LaCo4Ga in P-6m2; DFT (r2SCAN); formation enthalpy -0.1 eV/atom
C10H10BrNS in P-1; r²SCAN+rVV10; hole mass 19° off [110] 15 m_e; hole mass 5° off [011] 33 m_e
Rh4NiCa2As3 in P-4m2; DFT (r2SCAN); normalized volume derivative of the magnetic moment, (V/M)(dM/dV) 1.61; K 136 GPa
Ga4Sc2Sr in Immm; DFT (r2SCAN); formation enthalpy -0.6 eV/atom
Mg12Pr in I4/mmm; DFT (r2SCAN); imaginary part of the interband dielectric function at 0.5 eV 88; imaginary part of the interband dielectric function at 0.75 eV 64; imaginary part of the interband dielectric function at 1 eV 50; imaginary part of the interband dielectric function at 1.25 eV 52; imaginary part of the interband dielectric function at 1.5 eV 47; imaginary part of the interband dielectric function at 2 eV 23
Sn2MgY2 in P4/mbm; hybrid DFT (HSE06); calculated electronic band gap 0.0 eV
VTaO5 in P4/n; hybrid DFT (HSE06); calculated lowest direct bandgap 3.44 eV; calculated SOC-corrected band gap 3.32 eV; calculated direct gap Eg,dir with spin-orbit coupling included 3.43 eV
Cs2HfB2O6 in R-3m; r²SCAN+rVV10; Cs 5p PDOS per atom integrated over occupied states 5.9; cesium 5p band centre (filled states only, valence band top at zero) -6.96 eV; Hf 5d PDOS per atom integrated over occupied states 1.7; hafnium 5d band centre (filled states only, valence band top at zero) -3.96 eV; B 2p PDOS per atom integrated over occupied states 1.1; boron 2p band centre (filled states only, valence band top at zero) -4.58 eV
Al3YCaO7 in P21; r²SCAN shifted to the HSE06 gap; direct-transition absorption onset at α = 1 × 10⁴ cm⁻¹ 6.20 eV; calculated absorption edge offset above Eg 0.23 eV; direct-transition absorption onset at α = 10 × 10⁴ cm⁻¹ 7.11 eV; 589 nm absorption coefficient due to k-conserving transitions 0.00 per μm; photovoltaic efficiency limit of a 0.5 μm film from direct optical transitions 0.0 %
SrRbBrCl2 in P4/mbm; r²SCAN+rVV10 shifted to the HSE06 gap; zero-frequency electronic refractive index 1.63; high-frequency dielectric constant ε∞ 2.64; index of refraction at 589 nm 1.65; long-wavelength Δn 0.017; birefringence at 589 nm 0.019; Abbe number Vd 43
CoCa2F6 in P21/c; r²SCAN+U; G-modulus 23.7 GPa; elastic modulus (E) 59.1 GPa; Poisson coefficient 0.25; D_calc 3.40 g/cm³; K 33.7 GPa; elastic anisotropy (universal index) 1.6
Pd2In2Al in P-3m1; DFT (r2SCAN); calculated electronic band gap 0.0 eV
Ir4Zr3Mg in R-3m; DFT (r2SCAN); CIE 1976 lightness 70; a* value 7; CIE 1976 b* coordinate -3; C*ab 8
AuPdRbCl6 in Cm; r²SCAN+rVV10; volume 27 A^3/atom
BaPdZnAs2 in I-4m2; DFT (r2SCAN); formation enthalpy -0.8 eV/atom
IrSc2Si2 in P4/mbm; DFT (r2SCAN); Sc 3d PDOS per atom integrated over occupied states 1.9; scandium 3d band centre (filled states only, Fermi level at zero) -2.09 eV; Ir 5d PDOS per atom integrated over occupied states 8.1; iridium 5d band centre (filled states only, Fermi level at zero) -3.08 eV; Si 3p PDOS per atom integrated over occupied states 3.1; silicon 3p band centre (filled states only, Fermi level at zero) -3.52 eV
ordered WTe0.5S1.5 in P-6m2; r²SCAN+rVV10; calculated electronic band gap 0.1 eV
SnRu4Sc3 in R-3m, 119Sn nuclear gamma resonance (NGR) spectrum; DFT (r2SCAN); δ(Sn) relative to CaSnO3 or SnO2 1.31 mm/s; Sn Mössbauer ΔEQ 0.17 mm/s; Vzz(Sn) -2.01 ×10²¹ V/m²; quadrupole asymmetry parameter for tin 0.00
AlNiTi2 in P4/mmm; DFT (r2SCAN); Vzz(Ti) 0.76 ×10²¹ V/m²; quadrupole asymmetry parameter for titanium 0.00; magnitude of the Ti quadrupole coupling constant 4.56 MHz; highest Ti NQR frequency 0.976 MHz; Vzz(Ni) -3.99 ×10²¹ V/m²; quadrupole asymmetry parameter for nickel 0.00
C6ON2S4F in Cmc21; hybrid DFT (HSE06); magnitude of the largest N magnetic moment within atomic spheres 0.10 μ_B
Ir4MgY in F-43m; DFT (r2SCAN); volume 17 A^3/atom
Pt3ZrCa2Ge4 in P-4m2; DFT (r2SCAN); avg. Bader vol. (Ca) 13.8 Å3; avg. Bader vol. (Zr) 15.1 Å3; avg. Bader vol. (Pt) 25.9 Å3; avg. Bader vol. (Ge) 19.1 Å3
ScHf5N6 in C2/m; DFT (r2SCAN); absorption cross section per unit volume of a small sphere in water from 400 to 700 nm 72 μm²/μm³; absorption cross section per unit volume of a small sphere in water from 700 to 1350 nm 0.64 μm²/μm³
Al2Pd3La in P6/mmm; DFT (r2SCAN); Al 3p PDOS per atom integrated over occupied states 2.0; aluminum 3p band centre (filled states only, Fermi level at zero) -3.35 eV